Calculations on IrSbAs in P21/c with r²SCAN yield a density of 10.81 g/cm³, an energy above competing phases of -30 meV/atom and a cohesive energy of 4.70 eV/atom. Experimentally, IrSbAs (P21/c) has a density of 11.04 g/cm³ (arsenopyrite, 298 K).

With HSE06, we obtain for UNiBa2O6 in Fm-3m, #225 a computed least direct gap of 3.36 eV and a density of 7.67 g/cm³.